rev-vdW-DF2 predicts that SiH3-covered Mo(110) (1.12 nm² cell) (remark: at best metastable in rev-vdW-DF2) has an E_f per adsorbate at 3.6 nm⁻² (average, referenced to SiH4(g) and H2(g)) of -2.19 eV, an E_f per adsorbate at 4.5 nm⁻² (average, referenced to SiH4(g) and H2(g)) of -2.16 eV, an E_f per adsorbate at 5.3 nm⁻² (average, referenced to SiH4(g) and H2(g)) of -2.12 eV, an E_f per adsorbate at 6.2 nm⁻² (average, referenced to SiH4(g) and H2(g)) of -1.96 eV and an E_f per adsorbate at 7.1 nm⁻² (average, referenced to SiH4(g) and H2(g)) of -1.71 eV.
r²SCAN+rVV10//rev-vdW-DF2 gives an adlayer of CHC on Rh(111) (1.01 nm² cell) (remark: the surface itself rearranges; the slab's lower magnetic state isn't used) an E_f per adsorbate at 9.9 nm⁻² (average, referenced to CH4(g) and H2(g)) of 3.71 eV.
RPBE//rev-vdW-DF2 predicts that N adlayer on the Ru(10-15) surface (1.35 nm² cell) has a ΔEf per adsorbate at 0.7 nm^-2 vs. N2(g), mean of -0.73 eV, a ΔEf per adsorbate at 3.0 nm^-2 vs. N2(g), mean of -0.55 eV, a ΔEf per adsorbate at 5.9 nm^-2 vs. N2(g), mean of -0.37 eV, a ΔEf per adsorbate at 8.9 nm^-2 vs. N2(g), mean of -0.11 eV and a ΔEf per adsorbate at 11.8 nm^-2 vs. N2(g), mean of 0.15 eV.
optB88-vdW//rev-vdW-DF2 predicts that δ-Ni2Si(100) slab (cell axes b < a < c) with Ni termination and a CH2CHCH2 adsorbate layer (1.05 nm² cell) (remark: not checked against measurements) has an E_f per adsorbate at 1.0 nm⁻² (average, referenced to CH4(g) and H2(g)) of 1.95 eV, an E_f per adsorbate at 1.9 nm⁻² (average, referenced to CH4(g) and H2(g)) of 1.97 eV, an E_f per adsorbate at 2.9 nm⁻² (average, referenced to CH4(g) and H2(g)) of 2.00 eV, an E_f per adsorbate at 3.8 nm⁻² (average, referenced to CH4(g) and H2(g)) of 2.12 eV, an E_f per adsorbate at 4.8 nm⁻² (average, referenced to CH4(g) and H2(g)) of 2.45 eV and an E_f per adsorbate at 5.7 nm⁻² (average, referenced to CH4(g) and H2(g)) of 2.77 eV.
rev-vdW-DF2 predicts that an adlayer of NH2 on the Si-terminated (111) surface of C54 TiSi2 (1.36 nm² cell) (remark: not checked against measurements) has an E_f per adsorbate at 0.7 nm⁻² (average, referenced to NH3(g) and H2(g)) of -0.77 eV.
rev-vdW-DF2 gives the N(CH3)2 adsorbate layer on the mixed Mo–N termination of β-Mo2N(001) (1.08 nm² cell) (remark: not checked against measurements) a mean energy of formation per adspecies at a surface density of 6.5 nm⁻², relative to CH4(g), NH3(g) and H2(g) of 1.50 eV.
RPBE//rev-vdW-DF2 gives NH/t-MoSi2(112), Si-terminated surface (1.24 nm² cell) (remark: not checked against measurements) an E_f per adsorbate at 0.8 nm⁻² (average, referenced to NH3(g) and H2(g)) of -0.12 eV, an E_f per adsorbate at 2.4 nm⁻² (average, referenced to NH3(g) and H2(g)) of -0.11 eV and an E_f per adsorbate at 4.8 nm⁻² (average, referenced to NH3(g) and H2(g)) of -0.05 eV.
optB88-vdW//rev-vdW-DF2 gives atomic O adsorbed on Si-terminated PtSi(011) (axes b < a < c) (1.58 nm² cell) (remark: not checked against measurements; the surface itself rearranges) a ΔEf per adsorbate at 5.1 nm^-2 vs. O2(g), mean of -3.12 eV.
rev-vdW-DF2 gives the (111) facet of NiSi, Ni/Si-terminated, with adsorbed CH2CHCH2 (1.16 nm² cell) (remark: not checked against measurements; the surface itself rearranges) an E_f per adsorbate at 6.0 nm⁻² (average, referenced to CH4(g) and H2(g)) of 2.70 eV and an E_f per adsorbate at 6.9 nm⁻² (average, referenced to CH4(g) and H2(g)) of 2.93 eV.
optB88-vdW//rev-vdW-DF2 predicts that CN-covered Ir(211) (1.09 nm² cell) (remark: the surface itself rearranges; may be far too high, as forms that rebuild the surface were set aside) has a mean energy of formation per adspecies at a surface density of 16.4 nm⁻², relative to CH4(g), NH3(g) and H2(g) of 3.25 eV.
optB88-vdW//rev-vdW-DF2 gives an adlayer of atomic Al on Al/Ru-terminated RuAl(110) (1.01 nm² cell) (remark: not checked against measurements; at best metastable in rev-vdW-DF2) a mean formation energy per adsorbate at 13.8 per nm², against Al(s) of -0.69 eV.
optB88-vdW//rev-vdW-DF2 predicts that I adlayer on the Pt(111) surface (1.29 nm² cell) has a ΔEf per adsorbate at 5.4 nm^-2 vs. I2(g), mean of -1.47 eV, a ΔEf per adsorbate at 6.2 nm^-2 vs. I2(g), mean of -1.38 eV and a ΔEf per adsorbate at 7.0 nm^-2 vs. I2(g), mean of -1.32 eV.
rev-vdW-DF2 gives I-covered IrAl(110) surface with Al/Ir termination (atomic I adlayer) (1.02 nm² cell) (remark: not checked against measurements) a ΔEf per adsorbate at 6.8 nm^-2 vs. I2(g), mean of -1.47 eV, a ΔEf per adsorbate at 7.8 nm^-2 vs. I2(g), mean of -1.32 eV and a ΔEf per adsorbate at 8.8 nm^-2 vs. I2(g), mean of -1.03 eV.
RPBE//rev-vdW-DF2 gives an adlayer of atomic N on Ru/Si-terminated CsCl-type RuSi(110) (0.97 nm² cell) (remark: not checked against measurements; the surface itself rearranges; lies above a mixture of thinner and denser layers in rev-vdW-DF2) a ΔEf per adsorbate at 10.3 nm^-2 vs. N2(g), mean of 0.51 eV and a ΔEf per adsorbate at 13.4 nm^-2 vs. N2(g), mean of 0.60 eV.
r²SCAN+rVV10//rev-vdW-DF2 predicts that C-covered CoSi2(110) surface with Co/Si termination (atomic C adlayer) (1.21 nm² cell) (remark: not checked against measurements; the surface itself rearranges; at best metastable in rev-vdW-DF2) has an E_f per adsorbate at 9.1 nm⁻² (average, referenced to CH4(g) and H2(g)) of 2.66 eV.
RPBE//rev-vdW-DF2 predicts that bromine adatom layer on the aluminum-terminated Al3Ti(110) surface (1.4 nm² cell) (remark: not checked against measurements) has a ΔEf per adsorbate at 0.7 nm^-2 vs. Br2(g), mean of -1.72 eV, a ΔEf per adsorbate at 2.9 nm^-2 vs. Br2(g), mean of -1.71 eV and a ΔEf per adsorbate at 4.3 nm^-2 vs. Br2(g), mean of -1.70 eV.
r²SCAN+rVV10//rev-vdW-DF2 predicts that I-covered RhAl(110) surface with Al/Rh termination (atomic I adlayer) (1.01 nm² cell) (remark: not checked against measurements) has a ΔEf per adsorbate at 1.0 nm^-2 vs. I2(g), mean of -2.23 eV, a ΔEf per adsorbate at 2.0 nm^-2 vs. I2(g), mean of -2.22 eV, a ΔEf per adsorbate at 3.0 nm^-2 vs. I2(g), mean of -2.25 eV, a ΔEf per adsorbate at 4.0 nm^-2 vs. I2(g), mean of -2.30 eV, a ΔEf per adsorbate at 4.9 nm^-2 vs. I2(g), mean of -2.06 eV and a ΔEf per adsorbate at 5.9 nm^-2 vs. I2(g), mean of -1.91 eV.
r²SCAN+rVV10//rev-vdW-DF2 predicts that carbon adatom layer on the silicon-terminated NiSi2(111) surface (1.15 nm² cell) (remark: not checked against measurements; the surface itself rearranges; lies above a mixture of thinner and denser layers in rev-vdW-DF2; may be far too high, as forms that rebuild the surface were set aside) has an E_f per adsorbate at 5.2 nm⁻² (average, referenced to CH4(g) and H2(g)) of 2.99 eV.
optB88-vdW//rev-vdW-DF2 predicts that an adlayer of atomic Si on Si-terminated MnP-type RhSi(011) (axes b < a < c) (1.58 nm² cell) (remark: not checked against measurements; lies above a mixture of thinner and denser layers in rev-vdW-DF2) has an E_f per adsorbate at 5.1 nm⁻² (average, referenced to SiH4(g) and H2(g)) of -0.24 eV.
optB88-vdW//rev-vdW-DF2 predicts that phosphorus adatom layer on the silicon-terminated Mo5Si3(110) surface (1.01 nm² cell) (remark: not checked against measurements) has an E_f per adsorbate at 1.0 nm⁻² (average, referenced to PH3(g) and H2(g)) of -1.30 eV, an E_f per adsorbate at 4.0 nm⁻² (average, referenced to PH3(g) and H2(g)) of -1.22 eV, an E_f per adsorbate at 6.0 nm⁻² (average, referenced to PH3(g) and H2(g)) of -1.06 eV, an E_f per adsorbate at 8.0 nm⁻² (average, referenced to PH3(g) and H2(g)) of -0.80 eV, an E_f per adsorbate at 11.9 nm⁻² (average, referenced to PH3(g) and H2(g)) of -0.54 eV and an E_f per adsorbate at 13.9 nm⁻² (average, referenced to PH3(g) and H2(g)) of -0.46 eV.
optB88-vdW//rev-vdW-DF2 predicts that an adlayer of TaCp on Si-terminated TaSi2(10-12) (2.04 nm² cell) (remark: not checked against measurements; the surface itself rearranges) has an adsorbate formation energy averaged over the layer, 2.0 nm⁻², with chemical potentials set by Ta(s), CH4(g) and H2(g) of 3.74 eV, an adsorbate formation energy averaged over the layer, 2.5 nm⁻², with chemical potentials set by Ta(s), CH4(g) and H2(g) of 3.79 eV, an adsorbate formation energy averaged over the layer, 2.9 nm⁻², with chemical potentials set by Ta(s), CH4(g) and H2(g) of 3.93 eV and an adsorbate formation energy averaged over the layer, 3.4 nm⁻², with chemical potentials set by Ta(s), CH4(g) and H2(g) of 4.12 eV.
rev-vdW-DF2 gives an adlayer of SiCl on Si-terminated HfSi(210) (axes b < c < a) (1.07 nm² cell) (remark: not checked against measurements; at best metastable in rev-vdW-DF2; lies above a mixture of thinner and denser layers in rev-vdW-DF2) a mean energy of formation per adspecies at a surface density of 7.5 nm⁻², relative to SiH4(g), HCl(g) and H2(g) of -1.24 eV.